Computed values

crystal & space group & case & functional & remark & substitution energy [eV] \\
\hline
CdHg$_4$Zn$_3$S$_8$ & P3m1 & substitutional aluminum impurity at the zinc site (site 3 of 3), site fraction 1/9 & DFT-HSE06 & doubtful: it includes the strain energy of another functional's geometry & 0.32 \\
RuCoCuAl & F-43m & Ag substituting for Ru, 1 in 8 & SevenNet-0 (machine-learned potential) & - & -0.09 \\
MnPtPd$_2$ & P4/mmm & substitutional cobalt impurity at the manganese site, site fraction 1/8 & DFT-PBEsol & - & 0.99 \\
Sr$_2$MgAu$_4$Ge$_3$ & C222 & substitutional gallium impurity at the germanium site (4-fold site), site fraction 1/9 & DFT-r2SCAN & - & -0.18 \\
Mg$_9$Si$_5$ & P6$_3$/m & substitutional antimony impurity at the magnesium site (11-fold site), site fraction 1/18 & MS-PBEl & doubtful: it includes the strain energy of another functional's geometry & 1.36 \\
Sr3Ga2Sn3 & P21/m & Ge substituting for Sn (9-fold site), 1 in 12 & r2SCAN+rVV10 & - & 0.19 \\
ScRh$_3$B$_4$ & P6$_3$/m & substitutional magnesium impurity at the scandium site, site fraction 1/4 & DFT-HSE06 & - & 2.23 \\
Yb$_4$As$_3$ & I-43d & substitutional strontium impurity at the ytterbium site, site fraction 1/16 & DFT-PBEsol & - & 0.44 \\